Simulation summary

low quartz (SiO2), defect pair of Cu in an interstitial position and N replacing O, charge 0, atom: N with 2 Si at 1.66 Å and 1 Cu at 1.84 Å, part of the defect
functional: r2SCAN meta-GGA
ground-state Bader charge of N: -2.12 e

bare amorphous InGaZnO4, etch step (*Cl)(*O)2ZnCl → the surface without it + ZnCl2(g) (ZnCl2 leaving; once the site has reacted with 2 HCl), 1.16 nm² cell
functional: r2SCAN+rVV10
remark: not checked against measurements; one patch of a glass that a learned potential made; other bonds change too
energy of reaction with the products at infinite separation: 1.95 eV

elementary step Al(CH3)Br2* + * → AlBr2* + CH3* on Mo(110)
functional: r2SCAN+rVV10//rev-vdW-DF2
remark: the same calculation in rev-vdW-DF2 missed its lab check; a lower path, on which other bonds change too, may exist; only an estimate, as no saddle converged; a reactant or product has no intact minimum
transition-state energy relative to the gas-phase reactant: -0.18 eV

the gas-phase reaction AlCl2(NMe2) → AlHCl2 + MeN=CH2
functional: transition-state theory on CCSD(T)//PBE0-D3(BJ)
remark: not checked against measurements; the saddle lies below the separated products
log10 of the first-order rate coefficient at the high-pressure limit, in s⁻¹, at 200 °C: -5.3
log10 of the first-order rate coefficient at the high-pressure limit, in s⁻¹, at 300 °C: -2.0
log10 of the first-order rate coefficient at the high-pressure limit, in s⁻¹, at 400 °C: 0.3